Computed values

r2SCAN+rVV10 gives P6/mmm YbSi2(11-21) on Cmcm SrSn(010) a work per unit area to separate the interface into two free surfaces of 1.13 J m-2, a shortest nearest-neighbour distance across the interface of 3.04 Å and a work function of YbSi₂ minus that of SrSn of 2.82 eV.
a dielectric-dependent hybrid with spin–orbit coupling predicts that BiYO₃/BaZrₓHf₁₋ₓO₃ (x = 0.75), coherently strained to (001)-oriented BaZr₀.₇₅Hf₀.₂₅O₃ (remark: this method failed a lab check: barrier for electrons) has a barrier height for electrons going from BiYO₃ to BaZr₀.₇₅Hf₀.₂₅O₃ of 0.448 eV.
HSE06 with spin–orbit coupling gives MgS₁₋ₓTeₓ (x = 0.9375)/CdₓMg₁₋ₓTe (x = 0.75), coherently strained to (001)-oriented CdTe a barrier height for electrons going from MgS₀.₀₆₂₅Te₀.₉₃₇₅ to Cd₀.₇₅Mg₀.₂₅Te of -0.689 eV, a barrier height for holes going from MgS₀.₀₆₂₅Te₀.₉₃₇₅ to Cd₀.₇₅Mg₀.₂₅Te of -0.482 eV, a computed Eg(MgS₀.₀₆₂₅Te₀.₉₃₇₅) of 2.813 eV and a computed Eg(Cd₀.₇₅Mg₀.₂₅Te) of 1.643 eV.
r2SCAN gives LaPd₃ in contact with β-Ga₂O₃ (001) an interfacial energy σ of -0.47 J m-2.
r2SCAN gives largely disordered Tc3Ca on amorphous ZrO2 with 2 O/nm² between them (remark: a learned potential made the glass; this method failed its lab check) an effective work function of 3.527 eV.
r2SCAN+rVV10 with HSE06 band edges gives the MgTe₂O₅ (110)/Ba₂ZrO₄ (110) interface a barrier height for holes going from MgTe₂O₅ to Ba₂ZrO₄ of 1.29 eV and a barrier height for electrons going from Ba₂ZrO₄ to MgTe₂O₅ of -0.05 eV.
r2SCAN+rVV10 gives a HfC (100)/Pb₂ZrTiO₆ (100) [perovskite (110)] stack (remark: this method failed a lab check: work of separation) a work per unit area to separate the interface into two free surfaces of 1.46 J m-2.
r2SCAN+rVV10 with HSE06 band edges gives the Ba₂CaWO₆ (112)/Ba₂NF (101̄4) interface a barrier height for holes going from Ba₂CaWO₆ to Ba₂NF of -2.39 eV and a barrier height for electrons going from Ba₂NF to Ba₂CaWO₆ of 0.02 eV.